Simulation summary

With G0W0@r²SCAN + r²SCAN relaxation energies, we obtain for a Bi atom occupying a Si lattice site in orthorhombic Si2CN4 (space group Aea2) (remark: spin-orbit coupling matters here, and is left out; the carriers may be the host's own; a charge may not be stable; the host's gap may be too narrow; not converged with the cell's size; not checked against measurements) an E(-1/-2) - E_VBM of 5.83 eV.
Calculations on cubic ZnS (F-43m) with Br at 3.12% of the S positions and a dopant density of 8.0 × 10²⁰ /cm³ (periodic dopants in the neutral charge state, lattice vectors of the r2SCAN-relaxed undoped host, spin-orbit effects omitted) with HSE06 on r²SCAN geometries (remark: this method missed its lab check) yield a computed E_g(doped) − E_g(undoped), taken between host-like band edges of -0.086 eV.
Calculations on an N atom (in C4H13N2OZr; bonded to 2 C and Zr; accepting an H bond from O; one of 2 alike) of the adsorbed product of the step O-Zr(NMe2)3* + H2O → O-Zr(NMe2)2(OH)* + HNMe2 (earlier: Zr(NMe2)4 binds at O-H and loses NMe2 as HNMe2) on (0001)-oriented hexagonal La2O3 with a hydroxylated surface carrying 10.0 OH sites per nm² (surface concentration Γ = 0.83 nm⁻²) with HSE06 ΔSCF on r²SCAN+rVV10 geometries (remark: not checked against measurements; one of several forms of this termination; the surface is metastable, as it has a lower form; the product may have lower forms; a little less sure, as it converged slowly) yield a N 1s binding energy shift with respect to N bound to 2 C and one Zr in gas-phase TDMAZr of -1.96 eV.
Calculations on cubic rocksalt (B1) ZnO with lithium and yttrium substituting 8.33% and 8.33% of the cations, respectively (zero pressure, one Zn40Li4Y4O48 SQS) with HSE06 on r²SCAN+rVV10 geometries (remark: not checked against measurements) yield a valence band offset relative to the wurtzite phase (anion-aligned) of -0.10 eV and a LUMO level relative to the wurtzite phase's LUMO, aligned at the anions of 0.35 eV.
With harmonic transition-state theory on rev-vdW-DF2, we obtain for the reaction AlH3(N(CH3)3)* → AlH3* + N(CH3)3* on Al-terminated Al3Ta(110) precovered with 7.2 Cl per nm² (surface cell area 1.4 nm²) (remark: this method missed its lab check on clean surfaces' barriers; the layer has a lower arrangement that the search missed; the surface itself rearranges; may include a further rebuilding of the surface; may be too fast, as any rise to the separated fragments isn't counted; further bonds break past the saddle) a log10 of the reactive sticking coefficient at 300 °C, neglecting site blocking by the layer of -1.2.
Calculations on gaseous SiF3(NHMe) (name: trifluoro(methylamino)silane) with binary-encounter-Bethe (BEB) theory on G0W0 levels//ωB97X-D3(BJ) (remark: not checked against measurements) yield an energy of the electron-impact ionisation cross-section maximum of 98 eV.
Calculations on C on Si's site with added F near the interface of SiO2 on the polar faces of 4H-SiC (3.2 Å into the 4H-SiC from interface 1, the Si face, (0001), of 4H-SiC against SiO2) with HISS (remark: one site in one model; includes a wider rearrangement of the stack; not checked against measurements) yield a F binding energy E_b (vs. free atom, positive = bound, E_F at the 4H-SiC VBM) of 4.32 eV.
With PBEsol ΔSCF on r²SCAN+rVV10 geometries, we obtain for a Cl atom (bonded to P; one of 3 alike) of intact adsorbed PCl3 on (0001) face of ruthenium with 25% of its hcp hollows filled by oxygen in a 2×2 superstructure (surface concentration Γ = 0.99 nm⁻²) (remark: not checked against measurements; at best metastable, as a reacted form is lower) a Cl 2p3/2 binding energy shift relative to Cl bonded to P in gas-phase PCl3 (work function of the adsorbate-free surface added) of -2.07 eV.
Calculations on the metathesis reaction ReF6 + Zn(C2H5)2 → Re(C2H5)F5 + Zn(C2H5)F in the gas phase with r²SCAN-D4//ωB97X-D3(BJ) (remark: not checked against measurements; strong spin-orbit coupling is left out) yield a ΔH_rxn at 298 K of -34.6 kJ mol⁻¹.
Calculations on the ligand transfer O* + GeF4 → O-GeF3* + F*, which hands F to a top Hf atom (originally bonded to 6 O) on bare monoclinic HfO2(-111) (1.31 nm² cell) with rev-vdW-DF2//r²SCAN+rVV10 (remark: not checked against measurements; a higher saddle may lie on the way; the saddle covers only a later part of the step) yield a ΔE‡ relative to the adsorbed state of 0.00 eV, an energy of the transition state relative to the isolated reactants of -2.26 eV and a highest overall barrier between any state and a later state on the energy profile of 0.00 eV.
With rev-vdW-DF2, we obtain for the reaction HCHO* → HCO* + H* on Rh(111) precovered with 1.9 acac per nm² (1.57 nm² cell, acac: acetylacetonate) (remark: this method missed its lab check on clean surfaces' barriers) a reaction barrier measured from the adsorbed reactant of 0.14 eV and a reverse activation energy relative to the separately adsorbed products of 0.51 eV.
Calculations on a Ta atom occupying a Nb lattice site in trigonal Nb2N (space group P-31m) (rich limits from the elemental reference phases or the onset of spontaneous vacancy formation, neglecting secondary compound phases) with optB86b-vdW on r²SCAN geometries (remark: not checked against measurements) yield a heat of solution of bulk tantalum at the Nb-rich limit of 0.01 eV and a heat of solution of bulk tantalum at the N-rich limit of -1.57 eV.
With PBEsol ΔSCF on r²SCAN+rVV10 geometries, we obtain for a surface Ti atom (bonded to 6 O; 1.4 Å below the adsorbate-free surface's top heavy atom; one of 2 alike) beside intact adsorbed HfF4 on hydroxylated (001) face of anatase-phase TiO2 bearing 4.7 terminal OH groups per square nanometer (surface concentration Γ = 0.78 nm⁻²) (remark: its lab check passed, but had no case like this; the real surface's full reconstruction is left out; its calibration, in a metal, may not carry over; less sure for a transition metal in a compound) a Ti 2p3/2 core ionization energy (relative to the vacuum level of the surface with no adsorbate, calibrated using one experimental peak) of 462.97 eV.
With a mean-field microkinetic model on rev-vdW-DF2 (worse than guessing on published processes), we obtain for NiSi2 growth by thermal ALD from nickel N,N'-dimethylacetamidinate, Ni(Me-amd)2, and then SiH3Cl on silicon-terminated NiSi2(111) (doses: 10 Pa for 2 s then 100 Pa for 10 s, with 5 s purges, Me-amd: N,N'-dimethylacetamidinate) (remark: this model missed its lab check; growth from the precursor alone may be false; the precursor already loosens a ligand as it lands; the model has no sink for the precursor's carbon, so any that stays limits growth; saturation is unsure, as dense layers rebuild the surface; self-limited growth, off the film's composition, with solid C favoured) a net growth per cycle (GPC) of Ni at 200 °C of 0.67 atoms/nm² and a net growth per cycle (GPC) of Si at 200 °C of 0.68 atoms/nm².
With RPBE on r²SCAN geometries, we obtain for Ga diffusing by the vacancy mechanism in hexagonal TaSi2 (space group P6_222) (substitutional on the Si site, paired with V_Si) (remark: the same calculation in r2SCAN missed its lab check) a Q at fixed vacancy concentration of 0.72 eV.
Calculations on one Pt atom on free-standing pristine monolayer 1H-WSe2, at 6% biaxial tension with rev-vdW-DF2 on r²SCAN+rVV10 geometries (remark: the same calculation in r2SCAN+rVV10 missed its lab check) yield a binding energy at the most stable site, relative to the free atom (positive = bound) of 3.80 eV and an energy at the penetration transition state, referenced to the free atom of -2.72 eV.
With HSE06 ΔSCF on r²SCAN geometries, we obtain for a Ga atom (neighbours O at 1.82, 1.85, 1.96 and 1.97 Å; nearest metal Ga at 3.14 Å; 3.32 Å from the defect) at an O vacancy (charge +2; the missing O was bonded to 3 Ga; nearest metals Ga at 1.6 Å, Ga at 2.5 Å, Ga at 2.7 Å, Ga at 3.2 Å and Ga at 3.3 Å) in amorphous Ga2O3 (remark: not checked against measurements; a learned potential made the glass; without the cell's charged background, about 0.2 eV higher per unit of positive charge) a ΔBE(Ga 2p) relative to the Ga mean in the defect-free film of 0.66 eV.
Calculations on the C54 TiSi2(001)/TiN(111) (Ti-terminated) coincidence interface with Co at a substitutional Si site (1.38 nm² per solute atom, 7:19 coincidence of surface unit cells, 4.2° in-plane rotation, strain in TiN of -3.1% and -3.6%, a-axis shortest and c-axis longest) with DFT (r2SCAN) (remark: not checked against measurements; an idealized interface, with no sites tried inside the TiN; may depend strongly on the coverage; the host has moments that may be an artifact; the interface was relaxed in a higher electronic state; the solute relaxes over 1 Å off that site) yield a ΔE_seg for the lowest-energy segregation site, bulk TiSi2 substitutional reference (negative = attractive) of -1.74 eV.
Calculations on the reaction Ni(Me-amd)2* → Ni(Me-amd)* + Me-amd* on Al/Ni-terminated NiAl(110) precovered with 7.3 CH3 per nm² (1.64 nm² cell, Me-amd: N,N'-dimethylacetamidinate) with harmonic transition-state theory on RPBE//rev-vdW-DF2 (remark: any barrier to entering the layer is left out; may be too fast, as any rise to the separated fragments isn't counted) yield a log10 of the reactive sticking coefficient at 300 °C, neglecting site blocking by the layer of -34.3.
With rev-vdW-DF2 on r²SCAN+rVV10 geometries, we obtain for the reaction Si-O + H2 → Si-H + H-O of one molecule with one Si-O bond in amorphous Zn2SiO4 (at one 1.6 Å bond picked for a low transition state, with the attacked Si bonded to 4 O, and the leaving O to 1 Si and 1 Zn at an angle of 109° to the bond) (remark: the same calculation in r2SCAN+rVV10 missed its lab check on reaction energies; a learned potential made the glass; other bonds change too; the search is unsure in glasses with a metal; reducing the cations instead may be far more favourable) a ΔE_rxn (vs. free molecule + empty glass, negative = favourable) of 0.56 eV.
With r²SCAN ΔSCF, we obtain for an O atom (bonded to 1 Si at 1.69 Å and 3 Hf at 2.28 to 2.50 Å; bonded to the added Si; 4.2 Å into the monoclinic HfO2(010) from the electrode's outer plane) at Si on Hf's site (3.6 Å into the monoclinic HfO2(010) from the electrode's outer plane) in a stack of monoclinic HfO2(010) sandwiched between TiN(001) electrodes with an excess of 3.7 O atoms/nm² (remark: atoms' shifts narrowly missed their lab check; one small model of the interface; includes a wider rearrangement of the stack; the oxide's binding energies are probably too high) an O 1s core-electron binding energy (CEBE) from the Fermi level, with one-line calibration to experiment of 531.77 eV.
With r²SCAN on r²SCAN+rVV10 geometries, we obtain for an O atom (in a molecule with no bond to the surface; bonded to H and P; donating an H bond to O; one of 2 alike) of intact adsorbed BuPO3H2 on α-cristobalite SiO2(101) with 2.4 OSiMe3 and 2.4 OH per nm² (coverage 0.61 per nm²) (remark: one of several forms of this termination) a Bader atomic charge q(O) in the electronic ground state of -1.49 e, a Q_Bader of O (final state, incl. core-hole charge) of -0.87 e, an adsorbate's uptake of Bader electrons in response to core ionisation (overstates the charge transfer) of 0.12 and an initial-state O 1s CLS range over like atoms (max − min) of 0.07 eV.
With RPBE//r²SCAN+rVV10, we obtain for the etch reaction CuI(s) + PMe3(g) → CuI(PMe3)(g) of CuI (bulk) (space group F-43m) (remark: only r2SCAN+rVV10 has a lab check's verdict) a total reaction energy per atom removed of -0.54 eV.
Calculations on a pair made of a F atom occupying an O lattice site and a Li atom occupying a Be lattice site in wurtzite BeO (space group P6_3mc) (in the q = 0 charge state) with DFT (r2SCAN) yield a 2-atom average of the Be net atomic charge (Bader) at 3.4 Å from the defect center of 1.72 e.
With DFT (PBEsol), we obtain for Pt at the Σ3 (112)[1-10] symmetric tilt grain boundary in fcc Cu (one solute atom per 0.63 nm²) (remark: only its sign in r2SCAN was checked against measurements) a change in ideal work of separation per segregant atom, Rice-Wang thermodynamic model, segregant at its most favourable site on either fracture surface (negative if embrittling) of 0.02 eV.
Calculations on the reaction Ru(Me-amd)2(CO)2* → Ru(CH3NC(CH3)NCH2)(Me-amd)(CO)2* + H* on Al-terminated RuAl(100) precovered with 22.3 Ru per nm² (1.61 nm² cell, Me-amd: N,N'-dimethylacetamidinate) with r²SCAN+rVV10//rev-vdW-DF2 (remark: the same calculation in rev-vdW-DF2 missed its lab check on clean surfaces' barriers; may include the slab's own magnetism; the search may have missed a lower arrangement of the layer) yield an energy of the activated complex relative to the reactant in the gas phase of -6.39 eV.
With r²SCAN on HSE06 geometries, we obtain for a Rh atom occupying a Ga lattice site in GaN (charge 0, spin 1, about C3v symmetry, nucleus: N with 3 Ga at 1.92 to 1.95 Å and 1 Rh at 2.07 Å, 2.07 Å from the atom with the most spin, mean of 3 alike) (remark: in a test radical the isotropic part was over 25% off the all-electron value) an isotropic part of the nitrogen-14 hyperfine tensor of 15.2 MHz and a ¹⁴N anisotropic hyperfine constant b (A∥ = a + 2b) of 3.49 MHz.
Calculations on the reaction HCl(g) → HCl(surface, split or whole) on HCl-covered tetragonal SrTiO3(001), SrO-terminated, at 9.9 HCl per nm², starting from the bare surface (1.21 nm² surface cell) with r²SCAN+rVV10 (remark: not checked against measurements; a rebuilt layer, which a real surface needn't reach) yield an integral reaction energy at this coverage, averaged from zero coverage of -1.77 eV and a mean differential reaction energy over the coverage step from 7.4 per nm² to this coverage of -1.23 eV.
With r²SCAN+rVV10, we obtain for single-layer SnS-type SnGeTe2 with upper Ge/Te and lower Sn/Te atoms (after relaxation of an initially polar structure) (remark: not checked against measurements) a metal-ion effective charge averaged over its polar off-centering of 6.0 e.
Calculations on an O atom (neighbours Ga at 1.88 Å (which has 3 O), Ga at 1.91 Å (5 O), In at 2.03 Å (6 O); 3.67 Å from the defect) at an O vacancy holding one H (charge -1; as H on metal; the missing O was bonded to 3 Ga; nearest metals Ga at 1.4 Å, Ga at 1.9 Å, Ga at 2.0 Å, Ga at 3.2 Å and Ga at 3.5 Å) in amorphous In-Ga oxide (In:Ga = 1:5) with DFT (r2SCAN) (remark: not checked against measurements; a learned potential made the glass; metals trap two of the electrons, and in HSE06 such forms are almost never as stable as charge +1; without the cell's charged background, about 0.2 eV higher per unit of positive charge; with the core hole its sign may differ) yield an initial-state O 1s core-level binding energy shift relative to the O average in the defect-free film of -0.35 eV and an initial-state O 1s core-level binding energy shift relative to the same atom in the defect-free structure of -0.42 eV.
With LAK on r²SCAN geometries, we obtain for a Ga atom (with a share of the trapped electrons; neighbours O at 1.89, 1.90 and 1.97 Å; nearest metal Ga at 2.43 Å; 1.75 Å from the defect) at an O vacancy holding one H (charge -1; as H on metal; the missing O was bonded to 3 Ga; nearest metals Ga at 1.2 Å, Ga at 1.8 Å, Ga at 2.8 Å, Ga at 2.9 Å and Zn at 3.5 Å) in amorphous Ga-Zn oxide (Ga:Zn = 2:1) (remark: such values missed their lab check; a learned potential made the glass; metals trap two of the electrons) a ⁷¹Ga C_Q of -27.2 MHz and a quadrupolar asymmetry of 0.70.
With PBEsol ΔSCF on r²SCAN+rVV10 geometries, we obtain for an O atom (in C5MoO5; bonded to C; one of 5 alike) of reacted Mo(CO)6 (split into C5MoO5 (on Ge and Si) and CO (on Si)) on bare Si0.5Ge0.5(100), with buckled dimers (p(2×2)) (coverage 0.82 per nm²) (remark: not checked against measurements; one random arrangement of the alloy; other products may be lower; less sure, as electrons probably drifted into a level that the hole pulls down) a ΔE_B(O 1s) vs. O bonded to C in gas-phase molybdenum hexacarbonyl of -1.98 eV.